DFT results

4-layer GaS with AbbA BccB CaaC BccB stacking, registry given bottom first, anions in caps by r²SCAN+rVV10 (remark: not checked against measurements) => projected weight of the lowest-energy conduction band state on layer 1 from the bottom 16 %, projected weight of the lowest-energy conduction band state on layer 2 from the bottom 39 %, projected weight of the lowest-energy conduction band state on layer 3 from the bottom 40 %, projected weight of the lowest-energy conduction band state on layer 4 from the bottom 5 %
O vacancy near the interface of SiO₂ on polar Al₀.₂₅Ga₀.₇₅N surfaces, Al₀.₂₅Ga₀.₇₅N(000-1)/a-SiO₂, N face, interface 2, 1.4 Å into a-SiO₂, site coordinated by 2 Si, Fermi energy at the Al₀.₂₅Ga₀.₇₅N valence-band edge, vs. O₂ molecules by HSE06 (remark: one site in one model; not converged with the cell's size; not checked against measurements) => ΔH_f (q = +2) 0.85 eV